{"compound": "TlBi7In3IrTa4O28", "space_group": "P1", "system": "(010) surface", "method": "r2SCAN", "remark": "may be polar", "surface energy γ [J/m²]": 0.83}
{"compound": "anhydrite (CaSO4)", "space_group": "Cmcm", "system": "(001) surface", "method": "r2SCAN", "surface energy γ [J/m²]": 0.43}
{"compound": "H2 O4 Si1 Zn1", "space_group": "C2, #5", "system": "(101) face", "method": "r2SCAN+D4", "surface energy γ [J/m²]": 0.60}
{"compound": "Pt1 Ta1", "space_group": "Pmma, #51", "system": "(100) face", "method": "PBEsol", "surface energy γ [J/m²]": 2.50}
{"compound": "Al1 Pd4 Sr1", "space_group": "P4/mmm, #123", "system": "(103) face", "method": "r2SCAN", "surface energy γ [J/m²]": 1.05}
{"compound": "Y3Zr2Sn2Sb", "space_group": "Cmcm", "system": "(001) surface", "method": "r2SCAN", "surface energy γ [J/m²]": 1.27}
{"compound": "Cl8 F4 H12 N3 Rb1 Sn4", "space_group": "P1, #1", "system": "(101) face", "method": "r2SCAN", "remark": "perhaps lowered by a distortion", "surface energy γ [J/m²]": 0.13}
{"compound": "Al1 O6 Y3", "space_group": "Pnma, #62", "system": "(120) face", "method": "r2SCAN", "surface energy γ [J/m²]": 1.39}
{"compound": "ordered In₀.₈Al₀.₂As", "space_group": "I-4m2, #119", "system": "(100) face", "method": "r2SCAN", "surface energy γ [J/m²]": 0.62}
{"compound": "Ca3 In2 S4", "space_group": "P-3m1, #164", "system": "(0001) face", "method": "r2SCAN+rVV10", "surface energy γ [J/m²]": 0.25}
{"compound": "Cd1 Pt1", "space_group": "P2₁3, #198", "system": "(210) face", "method": "r2SCAN", "surface energy γ [J/m²]": 0.96}
{"compound": "ordered BeSe₀.₃₇₅S₀.₆₂₅", "space_group": "Cm, #8", "system": "(100) face", "method": "r2SCAN", "surface energy γ [J/m²]": 0.55}
{"compound": "BaLaNiPaO6", "space_group": "Pc", "system": "(010) surface", "method": "r2SCAN+U", "surface energy γ [J/m²]": 0.98}
{"compound": "AlB2-type MnB2", "space_group": "P6/mmm", "system": "(11-22) surface", "method": "r2SCAN", "surface energy γ [J/m²]": 1.90}
{"compound": "InAlAs2", "space_group": "Pna21", "system": "(120) surface", "method": "r2SCAN+rVV10", "surface energy γ [J/m²]": 0.74}
{"compound": "BiMg8RhSn14O40", "space_group": "Pm", "system": "(010) surface", "method": "r2SCAN", "surface energy γ [J/m²]": 0.97}
{"compound": "orthorhombic MgSiN₂", "system": "(120) face", "method": "r2SCAN+rVV10", "surface energy γ [J/m²]": 2.49}
{"compound": "chalcopyrite CuInTe₂", "system": "(101) face", "method": "r2SCAN+rVV10", "surface energy γ [J/m²]": 0.53}
{"compound": "W3Os2SiC", "space_group": "Fd-3m", "system": "(210) surface", "method": "PBEsol", "surface energy γ [J/m²]": 3.10}
{"compound": "Ti5Si3C", "space_group": "P63/mcm", "system": "(0001) surface", "method": "r2SCAN", "surface energy γ [J/m²]": 2.24}
{"compound": "Al1 In1 Mg1 S4", "space_group": "Pnma, #62", "system": "(121) face", "method": "r2SCAN+rVV10", "surface energy γ [J/m²]": 0.69}
{"compound": "Co1 Ge4 Ni3 Zr4", "space_group": "P-43m, #215", "system": "(221) face", "method": "r2SCAN", "surface energy γ [J/m²]": 2.11}
{"compound": "CoAl3O6", "space_group": "R3", "system": "(11-20) surface, no spin", "method": "r2SCAN+U", "surface energy γ [J/m²]": 2.36}
{"compound": "Ba4 Bi3 K1 Sr3 Te3", "space_group": "R3, #146", "system": "(10-10) face", "method": "r2SCAN+rVV10", "remark": "may be polar", "surface energy γ [J/m²]": 0.62}